Simulation summary

[DFT-PBEsol] Y3RhO7 (No. 20): calculated bandgap = 0.00 eV
[DFT-r2SCAN] NiAs-type aluminium phosphide (No. 194), Sb_Al defect, site fraction 1/18: unit-cell parameter a = 3.602 Å, cell length c = 5.808 Å, average distance from the dopant site to its 6 nearest neighbors = 2.632 Å, change in average atomic volume = 2.393 %
[r²SCAN+SOC] Ti3Rh2Pd (P4/mmm), (110) surface, 4.1 Å film (remark: doubtful: it includes the strain energy of another functional's geometry): surface energy per unit area = 1.90 J/m2
[DFT-r2SCAN] Sr3CaFe4O12 (No. 38), neutral V_Sr defect (site 3 of 3), 40-atom simulation cell (remark: doubtful): net spin magnetization integrated over the cell = 30.58 Bohr magnetons
[PET-OMat-S (machine-learned potential)] Zr3Te2 (No. 139), Br_Te defect, site fraction 1/10 (remark: doubtful: it includes the strain energy of another functional's geometry): substitutional energy = 0.04 eV
[PBEsol+DMFT] PtPd3P (No. 12): maximum long-time d-shell magnetic moment in the paramagnetic phase = 0.012 Bohr magnetons, instantaneous d-shell moment (maximum over sites) = 0.738 Bohr magnetons, quasiparticle mass enhancement = 1.035
[SevenNet-l3i5 (machine-learned potential)] Co2Pd3Ni2 (R3m): modulus of rigidity (Hill average) = 64.89 GPa, Hill Young's modulus E_H = 174.8 GPa, elastic constant C11 = 302.7 GPa, elastic constant C12 = 142.0 GPa, elastic constant C13 = 127.2 GPa, elastic constant C33 = 319.2 GPa
[HSE12s] In3SbSe2 (No. 139), neutral V_Sb defect, 30-atom simulation cell: electronic DOS in a window of about ±0.4 eV centered on the Fermi energy = 0.242 states/eV per atom
[DFT-PBEsol] Sc5CO5(100) surface (No. 12), 9.4 Å thick film: electronic DOS in a window of about ±0.2 eV centered on the Fermi energy = 0.354 states/eV per atom
[PET-OMat-S (machine-learned potential)] Au4Cu (No. 87): E_f = -0.02 eV/atom
[DFT-HSE06] Y5NiAu4 (P4/mmm), (110) surface, 7.5 Å film: electronic DOS in a window of about ±0.2 eV centered on the Fermi energy = 0.675 states/eV per atom
[WC] Mg3Pt12Au (No. 123), Zn_Mg defect (site 1 of 2), site fraction 1/6: electronic DOS in a window of about ±0.4 eV centered on the Fermi energy = 0.813 states/eV per atom
[AM05] BaCaCu2Si2(11-20) surface (No. 164), 4.1 Å thick film: surface energy per unit area = 1.11 J/m2
[DFT-HSE06] Ca4PdIn (No. 15) (remark: doubtful: it includes the strain energy of another functional's geometry): E_f = -0.47 eV/atom
[DFT (LDA)] Ca4Zn4AsP3H4 (Cm): calculated bandgap = 0.81 eV
[r²SCAN+rVV10] ScCoP(010) surface (No. 62), 3.7 Å thick film: surface energy per unit area = 2.23 J/m2
[DFT-PBEsol] SrRhNiGa2(100) surface (No. 119), 6.2 Å thick film: work function = 3.62 eV
[HISS] AcHO2(100) surface (No. 4), 17.0 Å thick film (remark: doubtful: it includes the strain energy of another functional's geometry): surface energy per unit area = 0.52 J/m2
[DFT-PBEsol] MgLa2FeS6 (R-3): unit-cell parameter a = 6.827 Å, cell length c = 14.56 Å, volumetric mass density = 4.665 g/cm³, mean nearest-neighbour (NN) spacing = 2.408 Å, mean nearest-neighbour (NN) distance of sulfur for a coordination number of 2 = 2.388 Å
[BEEF-vdW] MgRuO4(001) surface (No. 13), 10.1 Å thick film (remark: doubtful: it includes the strain energy of another functional's geometry): surface energy per unit area = 0.98 J/m2
[PBEsol+DMFT] W2V2S7Se (No. 156), As_S defect (site 6 of 7), site fraction 1/21: maximum long-time d-shell magnetic moment in the paramagnetic phase = 0.563 Bohr magnetons, instantaneous d-shell moment (maximum over sites) = 1.853 Bohr magnetons
[vdW-DF-cx] FeIr6Pt (No. 123): electronic DOS in a window of about ±0.4 eV centered on the Fermi energy = 1.189 states/eV per atom, spin polarization around the Fermi energy = 12.85 %, maximum local spin moment = 1.781 Bohr magnetons
[DFT-PBEsol] ThZr2O6 (No. 12): Debye temperature Θ_D from the average sound velocity = 402.6 K
[DFT-HSE06] Ga6N5Sb (No. 6), neutral Cu_i defect, 24-atom simulation cell: electronic DOS in a window of about ±0.4 eV centered on the Fermi energy = 0.050 states/eV per atom